* TiMoRh₃Co₃ in P4mm, under biaxial strain of -0.8% in the (001) plane: PBEsol density of electronic states g(E) within roughly 0.2 eV on either side of the Fermi level 0.769 states/eV per atom, energy relative to the unstrained structure 2.138 meV atom⁻¹, mean in-plane stress σ∥ (positive = tensile) -3.591 GPa
* GeBi2Sb2Te7 in P3m1, +1.5% shear strain between [1-100] and [0001]: HSE06@PBE (remark: doubtful: the step to a band edge, which was taken from another method's bands, may not hold here) theoretical Eg 0.46 eV
* PrCo₉P₅ in P6₃/mmc: PBE atomic volume 12.6 Å3/atom
* Ga3AsSb2 in I-4m2, -3% biaxial strain in the (001) plane: LAK mean in-plane stress σ∥ (positive = tensile) -2.965 GPa
* LaZn₃Si₂ in P6/mmm, initial space group P63/mcm: rev-vdW-DF2 density of electronic states g(E) within roughly 0.4 eV on either side of the Fermi level 0.468 states/eV per atom
* KSbHf2O6 in I-42m: PBEsol (remark: doubtful) mh* (harmonic average over directions) 2.241 m0
* NaAgH₂O₂ in P2₁2₁2: PBE CBM effective mass 1.71 m0
* Sr₂TiSnO₆ in P4mm: LDA CBM effective mass 2.89 m0
* GaB₃N₃Sb in Cm: PBE+D3(BJ) mean distance d_avg of the 3 nearest atoms from the Sb site 2.352 Å
* PbSi7C8 in P3m1: LDA lattice parameter a 3.138 Å, c 20.72 Å, mass density 4.697 g/cm³, mean distance to the closest neighbouring atom 1.889 Å, minimum first-shell distance around C 1.820 Å, largest C–ligand distance in the first coordination shell 1.915 Å
* TaW in Cmmm: LDA atomic volume 16.1 Å3/atom
* CuPt-ordered Ga₀.₅Al₀.₅As: revPBE theoretical Eg 1.09 eV
* CoAg in Pm3̄m: WC atomic volume 13.8 Å3/atom
* Te₂PbO₆ in P2₁/c: PBEsol (remark: doubtful) atomic volume 16.1 Å3/atom
* SrV₂B₂O₇ in R32: PBE+U atomic volume 16.0 Å3/atom
* ordered GeS₀.₅Se₀.₅, 2D form, under an in-plane biaxial strain of +2%: LDA theoretical minimum direct energy gap 1.191 eV